transition-state theory with Eckart tunneling on PBE0-D3(BJ)//ωB97X-D3(BJ) predicts that the ligand-exchange pathway from IrH3F3 + AlH3 to IrH4F2 + AlH2F in the gas phase (remark: not checked against measurements; in ωB97M-V at 300 °C it's limited by collisions, so only an upper bound; a species has a lower, rearranged form; overstated, as the saddle lies below the reactants; the pair may be trapped as a complex; strong spin-orbit coupling is left out; a species is a high-lying quartet, not what would really form) has a log10 rate constant (cm3 molecule-1 s-1, 100 °C, high-P limit) of -9.4, a log10 rate constant (cm3 molecule-1 s-1, 200 °C, high-P limit) of -9.3, a log10 rate constant (cm3 molecule-1 s-1, 300 °C, high-P limit) of -9.3 and a log10 rate constant (cm3 molecule-1 s-1, 400 °C, high-P limit) of -9.2.
transition-state theory with Eckart tunneling on PW6B95-D3(BJ)//ωB97X-D3(BJ) gives the gas-phase oxidative addition Rh(EtCp)(CO) + CH3CH2I → Rh(C2H5)(EtCp)I(CO) (remark: the same calculation in ωB97M-V missed its lab check on rates; overstated, as the saddle lies below the reactants; may be far slower at low pressure; backside and radical paths weren't searched) a log10 rate constant (cm3 molecule-1 s-1, 100 °C, high-P limit) of -12.8, a log10 rate constant (cm3 molecule-1 s-1, 200 °C, high-P limit) of -13.5, a log10 rate constant (cm3 molecule-1 s-1, 300 °C, high-P limit) of -13.9 and a log10 rate constant (cm3 molecule-1 s-1, 400 °C, high-P limit) of -14.1.
transition-state theory with Eckart tunneling on ωB97M-V//ωB97X-D3(BJ) gives O + Ta(CH3)3Cl2 → OH + Ta(CH2)(CH3)2Cl2 (abstraction, gas phase) (remark: not checked against measurements; in ωB97M-V at 300 °C it's limited by collisions, so only an upper bound; overstated, as the saddle lies below the reactants; the pair may be trapped as a complex) a log10 rate constant (cm3 molecule-1 s-1, 100 °C, high-P limit) of -9.2, a log10 rate constant (cm3 molecule-1 s-1, 200 °C, high-P limit) of -9.2, a log10 rate constant (cm3 molecule-1 s-1, 300 °C, high-P limit) of -9.2 and a log10 rate constant (cm3 molecule-1 s-1, 400 °C, high-P limit) of -9.1.
transition-state theory with Eckart tunneling on PBE0-D3(BJ)//ωB97X-D3(BJ) predicts that the ligand-exchange pathway from SnH3Cl + SiH4 to SnH4 + SiH3Cl in the gas phase (remark: not checked against measurements) has a log10 rate constant (cm3 molecule-1 s-1, 100 °C, high-P limit) of -32.6, a log10 rate constant (cm3 molecule-1 s-1, 200 °C, high-P limit) of -28.3, a log10 rate constant (cm3 molecule-1 s-1, 300 °C, high-P limit) of -25.4 and a log10 rate constant (cm3 molecule-1 s-1, 400 °C, high-P limit) of -23.4.
transition-state theory with Eckart tunneling on PBE0-D3(BJ)//ωB97X-D3(BJ) gives the gas-phase ligand exchange RuOF4 + AlI3 → RuOF3I + AlFI2 (remark: not checked against measurements; in ωB97M-V at 300 °C it's limited by collisions, so only an upper bound; overstated, as the saddle lies below the reactants) a log10 rate constant (cm3 molecule-1 s-1, 100 °C, high-P limit) of -9.7, a log10 rate constant (cm3 molecule-1 s-1, 200 °C, high-P limit) of -9.7, a log10 rate constant (cm3 molecule-1 s-1, 300 °C, high-P limit) of -9.6 and a log10 rate constant (cm3 molecule-1 s-1, 400 °C, high-P limit) of -9.6.
transition-state theory with Eckart tunneling on ωB97M-V//ωB97X-D3(BJ) gives the addition reaction RuO4 + HF → RuO3(OH)F in the gas phase (remark: not checked against measurements; may be far slower at low pressure) a log10 rate constant (cm3 molecule-1 s-1, 100 °C, high-P limit) of -27.3, a log10 rate constant (cm3 molecule-1 s-1, 200 °C, high-P limit) of -24.2, a log10 rate constant (cm3 molecule-1 s-1, 300 °C, high-P limit) of -22.1 and a log10 rate constant (cm3 molecule-1 s-1, 400 °C, high-P limit) of -20.6.
transition-state theory with Eckart tunneling on ωB97M-V//ωB97X-D3(BJ) gives the homogeneous gas-phase reaction of the Hf(N(CH3)2)4 precursor with SiHCl3 (silylated product Hf(N(CH3)2)3(SiCl3), byproduct HN(CH3)2) (remark: not checked against measurements) a log10 rate constant (cm3 molecule-1 s-1, 100 °C, high-P limit) of -22.3, a log10 rate constant (cm3 molecule-1 s-1, 200 °C, high-P limit) of -20.8, a log10 rate constant (cm3 molecule-1 s-1, 300 °C, high-P limit) of -19.8 and a log10 rate constant (cm3 molecule-1 s-1, 400 °C, high-P limit) of -19.1.
transition-state theory with Eckart tunneling on CCSD(T)//ωB97X-D3(BJ) gives the protonolysis reaction GeCl2(OH)2(g) + H2O(g) → GeCl(OH)3(g) + HCl(g) (remark: the same calculation in ωB97M-V missed its lab check on rates; part of the path wasn't followed, so the barrier may be higher; its basis overbinds saddles with such heavy atoms, so the barrier is probably too low) a log10 rate constant (cm3 molecule-1 s-1, 100 °C, high-P limit) of -22.6, a log10 rate constant (cm3 molecule-1 s-1, 200 °C, high-P limit) of -20.9, a log10 rate constant (cm3 molecule-1 s-1, 300 °C, high-P limit) of -19.8 and a log10 rate constant (cm3 molecule-1 s-1, 400 °C, high-P limit) of -19.0.